DFT results

rMS-RPBEl predicts that Ta$_2$Mo$_4$C$_3$N$_3$ (space group P3m1, No. 156) has a volume of 10 Å³ per atom.
HSE06 gives Ag$_4$TiTe$_3$S (space group Cm, No. 8) a volume of 28 Å³ per atom.
LDA predicts that Ge$_2$TeSe$_3$ (space group P$\bar{3}$m1, No. 164) has a volume of 22 Å³ per atom.
PET-OMAD-S (machine-learned potential) predicts that TiRh$_2$ (space group Cmmm, No. 65) (biaxial ε$_∥$ = -0.5%, (001) plane) has a volume of 14 Å³ per atom.